Calculated properties

r2SCAN+rVV10 on rev-vdW-DF2 geometries predicts that one indium atom on an unsupported 1H-TaS2 monolayer with a pair of sulfur vacancies stacked directly above one another in the two faces (remark: this method missed its lab check; noisy, as this method makes the sheet falsely magnetic) has a binding energy at the most stable site, relative to the free atom (positive = bound) of 3.02 eV, a transition-state energy for penetration relative to the free atom of -0.79 eV, an energy of the lowest-energy site referenced to the adatom on the pristine sheet of 0.01 eV and a saddle-point energy for permeation through the sheet, relative to an adatom on the pristine sheet of 2.25 eV.

HSE06+rVV10 on r2SCAN+rVV10 geometries gives one Cs atom on free-standing graphene with a six-atom hole (one ring) whose 6 rim atoms are replaced by N (remark: the same calculation in r2SCAN+rVV10 missed its lab check) a binding energy at the most stable site, relative to the free atom (positive = bound) of 4.37 eV, a transition-state energy for penetration relative to the free atom of -3.93 eV, an energy of the lowest-energy site referenced to the adatom on the pristine sheet of -2.72 eV and a saddle-point energy for permeation through the sheet, relative to an adatom on the pristine sheet of -2.28 eV.

r2SCAN gives interstitial C paired with Al substituting for Ru in Ru (P63/mmc) (cell with 96 lattice sites, defect–defect distance 3.33 Å, 3 bridging host atoms, C 6-fold coordinated to Ru) (remark: not checked against measurements; the interaction reaches far, so further shells and periodic images may matter) an Eb (positive if bound) of 0.176 eV.

PBEsol on rescaled r2SCAN geometries predicts that the Ru-N pair (Ru on Cu's site and interstitial N) in Cu (Fm-3m) (108-site supercell, 1.86 Å apart, sharing 4 host neighbours, N beside 5 Cu) (remark: not checked against measurements) has an Eb (positive if bound) of 0.640 eV.